Simulation summary

Q: What does PBEsol on HSE06 geometries give for Ta on Hf's site in monoclinic HfO2 (P21/c) (charge 0, spin 1/2, about C1 symmetry, nucleus: Hf with 7 O at 2.04 to 2.26 Å, 3.29 Å from the atom with the most spin) (remark: hardly checked against measurements for such a metal; the isotropic part lacks core polarization)?
A: The ¹⁷⁷Hf Fermi contact hyperfine interaction is 4.99 MHz and the ¹⁷⁷Hf anisotropic hyperfine parameter b (A∥ = a + 2b) is 0.23 MHz.

Task: estimate the BEEF-vdW on rescaled rev-vdW-DF2 geometries result for O substituting for one Rh atom at a depth of 2.3 Å in Al/Rh-terminated RhAl(110) (O displaced from the lattice site after relaxation) (remark: the same calculation in rev-vdW-DF2 missed its lab check on pure metals; metastable, as the impurity lies over 1 eV lower away from the site).
Answer: O-for-Rh substitutional energy with μ(O) = E(H2O, gas) − E(H2, gas) and μ(Rh) = E(solid Rh) per atom 2.53 eV

Task: estimate the HSE06 on r2SCAN geometries result for an O atom (bonded to 2 Ga and 1 Zn; 3.76 Å from the defect) at interstitial H (charge -1; as H on metal; nearest metals In at 1.7 Å, Zn at 3.2 Å, Ga at 3.4 Å, Ga at 3.7 Å and Zn at 3.8 Å) in amorphous InGaZnO4 of low density (4.75 g/cm³) (remark: such values missed their lab check; a learned potential made the glass; usually not the lowest form at this charge).
Answer: ¹⁷O C_Q -4.50 MHz

Q: What does ωB97X-D3(BJ) give for gaseous SeO3⁺ (doublet, cation of: selenium trioxide)?
A: The zero point energy (ZPE) is 0.229 eV.

Task: estimate the PBEsol on rescaled r2SCAN geometries (VASP) result for P on Sb's site at the intrinsic stacking fault on (111) in AlSb (F-43m) (charge 0) (remark: not checked against measurements).
Answer: segregation energy at the site closest to the fault plane (negative = bound) 0.017 eV and segregation energy at the lowest-energy site near the fault (negative = bound) 0.005 eV

Task: estimate the ωB97M-V/SMD//B3LYP-D4 result for the silicon nitride wet-etch step in which aqueous H3O⁺ breaks the Si-N bond of the model cluster Si(NH2)2F-NHSiH3 by acid hydrolysis (1 further explicit water, etchant at 1 mol/L, associative path) (remark: this method missed its lab check; probably overstates the barrier, as another protonated group would leave first; with so few waters the separated reactants lie too high, so the etchant seems too reactive; ωB97M-V's Si-N barriers are far below those from measured etch rates).
Answer: gas-phase electronic component of the free-energy barrier at 25 °C 106.7 kJ mol⁻¹, ΔΔG‡_solv (continuum model, 25 °C) -35.0 kJ mol⁻¹, zero-point energy contribution to the Gibbs free energy of activation at 25 °C -5.3 kJ mol⁻¹, thermal enthalpy contribution to the Gibbs free energy of activation at 25 °C -5.9 kJ mol⁻¹ and activation entropy term −TΔS‡ at 25 °C 14.1 kJ mol⁻¹

Task: estimate the PBE0-D3(BJ)/SMD//B3LYP-D4 with no outer waters result for the aqueous conversion of [In(C8H5O4)(OH)(H2O)4]⁺ (octahedral, singlet, ligand bound by 1 carboxyl O, protonated at carboxyl O) to [In(C8H5O4)(OH)(H2O)3]⁺ (octahedral, singlet, ligand bound by 2 carboxyl O, protonated at carboxyl O) (balanced by liquid water; ligand, in any protonation state: phthalate) (remark: not checked against measurements).
Answer: change in standard Gibbs free energy at 25 °C -1.1 kJ mol⁻¹

Task: estimate the r2SCAN+rVV10 result for the coincidence interface of Ir(111) with N-terminated WC-type TaN(0001) (16:13 supercell match, relative rotation 13.9°, with the strain (2.7% and 2.7%) applied to TaN) (remark: not checked against measurements; an idealized interface).
Answer: W_sep for cleavage within the Ir, interfacial Ir layer left on the interface 5.55 J m⁻²

Q: What does r2SCAN + Landauer transport give for O at 8 atoms per nm² sandwiched by Os2Al3-type Ru2Al3(110) on either side (from bottom to top, no twist between close-packed directions) (remark: this method missed its lab check on sharp joins of pure metals; an idealized interface; it has moments that may be an artifact; a lower structure may exist)?
A: The resistance-area product is 6.73 fΩ m², the mean reflection coefficient for electrons is 77.6 % and the area-normalized Landauer conductance is 0.1153 ×10¹⁵ S/m².

Task: estimate the r2SCAN+rVV10 result for a 5-layer stack of MoS2 in AbA BcB CbC BaB AbA stacking (site order: bottom to top, uppercase = anion) (remark: not checked against measurements).
Answer: E_CBM(K) − E_vac (top side) -4.495 eV, layer-resolved CBM weight (layer 1, numbered bottom to top) 100 %, layer-resolved CBM weight (layer 2, numbered bottom to top) 0.00 %, layer-resolved CBM weight (layer 3, numbered bottom to top) 0.00 %, layer-resolved CBM weight (layer 4, numbered bottom to top) 0.00 % and layer-resolved CBM weight (layer 5, numbered bottom to top) 0.00 %

Q: What does LAK on r2SCAN geometries give for an O atom (bonded to 3 In and 1 Ga; 3.37 Å from the defect) at interstitial H (charge +1; as a hydroxyl; nearest metals Ga at 2.4 Å, In at 2.7 Å, Ga at 2.8 Å, In at 2.9 Å and In at 3.1 Å) in non-crystalline In-Ga oxide of metal composition In:Ga = 1:1 (remark: such values missed their lab check; a learned potential made the glass; includes a lasting rearrangement of the glass)?
A: The ¹⁷O C_Q is 1.79 MHz.

Q: What does PBE0-D3(BJ)//ωB97X-D3(BJ) give for the gas-phase dissociative electron attachment e⁻ + AgCl(CNMe) → AgCl + CNMe⁻ (as loosely held pieces) (CNMe: methyl isocyanide) (remark: not checked against measurements)?
A: The E_th (thermochemical, 0 K) is 2.02 eV.

Task: estimate the HSE06 on r2SCAN geometries result for an In atom (bonded to 6 O; 3.84 Å from the defect) at an O vacancy (charge +2; the missing O was bonded to 1 In and 2 Ga; nearest metals In at 2.0 Å, Ga at 2.6 Å, Ga at 2.7 Å, Zn at 3.1 Å and Zn at 3.3 Å) in non-crystalline In–Ga–Zn oxide with [In]:[Ga]:[Zn] = 2:1:1 (remark: such values missed their lab check, which had only other elements; a learned potential made the glass; the sign means little, as η is near 1).
Answer: C_Q(¹¹⁵In) 249 MHz

Q: What does LAK on r2SCAN geometries give for a Zn atom (bonded to 3 O at 1.88 to 1.93 Å) in non-crystalline In–Ga–Zn oxide with [In]:[Ga]:[Zn] = 1:1:2 (pristine, quenched model 5) (remark: such values missed their lab check; a learned potential made the glass)?
A: The zinc-67 quadrupolar coupling C_Q is 54.6 MHz.

Q: What does rev-vdW-DF2 give for an ordered monolayer of the phosphonic acid C12H27O3P (R-PO(OH)2 → RPO3H* + H*, R = dodecyl, H* on a surface anion) on bare α-Al2O3(0001) (5.11 molecules per nm², 1 per cell) (remark: this kind of calculation missed its lab check; such tilts were far too large; protons moved, so the layer isn't quite the equation's product; includes a rearrangement of the surface)?
A: The angle between the chain axis and the surface normal is 32 deg.

Task: estimate the r²SCAN result for an added Ti atom in a-W2N (largest-void insertion with ionic relaxation, mean of the per-site values) (remark: not checked against measurements; a learned potential made the glass; the glass settled further at some sites).
Answer: formation energy with μ_Ti = E(bulk Ti) -1.78 eV

Q: What does r²SCAN give for an In atom (bonded to 5 O; 3.50 Å from the defect) at an O vacancy (charge +2; the missing O was bonded to 2 In and 1 Zn; nearest metals Zn at 2.0 Å, In at 2.4 Å, In at 2.5 Å, In at 3.4 Å and In at 3.5 Å) in non-crystalline In–Ga–Zn oxide with [In]:[Ga]:[Zn] = 5:1:3 (remark: such values missed their lab check, which had only other elements; a learned potential made the glass)?
A: The C_Q(¹¹⁵In) is -299 MHz and the electric-field-gradient (EFG) asymmetry η is 0.31.

Q: What does transition-state theory on r2SCAN+rVV10 give for the reaction N-H* + MoCp2H2 → N-MoH2(C5H5)* + CpH (MoCp2H2 = bis(cyclopentadienyl)dihydridomolybdenum) at a full inhibitor layer of acetylacetone (enol) (bound by Hacac + NH2* → C5H7O2* + NH3; 3.4 per nm²) on amorphous Si3N4, surface groups: 4.3 NH2/nm² + 4.3 NH/nm² (cell footprint 1.16 nm², gas pressure set to 10 Pa) (remark: not checked against measurements; a structure isn't fully relaxed; from a constrained structure, not a true saddle; its edge-sharing tetrahedra may be unusually reactive; one patch of a glass that a learned potential made; the slab has a lower form; with estimated vibrations)?
A: The lg(A/s⁻¹) for the forward reaction of the adsorbed reactant, T = 250 °C is 11.5 and the lg(k/s⁻¹) for the reaction starting from the adsorbed state, 250 °C is -62.9.

Task: estimate the ωB97M-V/C-PCM//B3LYP-D4 result for the wet-etch reaction in which HF in water breaks the Si-Si bond of silicon modeled as a SiH2(OH)-Si(SiH3)3 cluster (3 additional explicit water molecules, 1 M etchant, associative mechanism) (remark: this method missed its lab check).
Answer: activation free energy at 25 °C (largest rise from the reactants or any earlier minimum) 65.3 kJ mol⁻¹ and lg(k/s⁻¹) per bond from Eyring theory at 25 °C and c(etchant) = 1 mol/L 1.3

Q: What does CCSD(T)//ωB97X-D3(BJ) give for the gas-phase dissociation RhBr(CO) → RhBr + CO (remark: not checked against measurements)?
A: The ΔE_diss(0 K) is 1.87 eV.

Task: estimate the rev-vdW-DF2 result for the reaction AlH(iPr-amd)* → AlH* + iPr-amd* on Al/Ni-terminated NiAl(110) (iPr-amd: N,N'-diisopropylacetamidinate) (remark: this method missed its lab check; the saddle has no imaginary mode on a rigid slab).
Answer: energy barrier for the surface reaction from the adsorbed initial state 1.86 eV

Task: estimate the B3LYP-D4/C-PCM result for the sixth transition state in the aqueous cleavage of the Si-N bond of SiF3-N(SiH3)2 (a cluster model of silicon nitride) by water (helped by F⁻) (3 further explicit waters, etchant at 1 mol/L, associative path; at this point: Si-N breaks).
Answer: Si-N bond distance (bond to the leaving group) 2.299 Å and modulus of the imaginary frequency ω_i 187 1/cm

Task: estimate the transition-state theory on PBE0-D3(BJ) with Lindemann falloff result for the gas-phase reaction AlH2(N(CH3)2) → AlH3 + CH3NCH2 (remark: the same calculation in ωB97M-V missed its lab check on main-group rates; the saddle lies below the separated products).
Answer: log10 of the first-order rate constant in s⁻¹ at 300 °C under 100 Pa of N2 -1.0

Q: What does HISS give for an O dangling bond backed by one Al near the amorphous Al2O3/monolayer WSe2 interface (a-Al2O3 side of interface 2, d = 1.2 Å) (remark: one site in one model; one charge is only metastable; the defect moves or rebonds away from this site; the same calculation in HSE06 missed its lab check)?
A: The (0/-1) charge transition level above the VBM of monolayer WSe2 is -1.28 eV.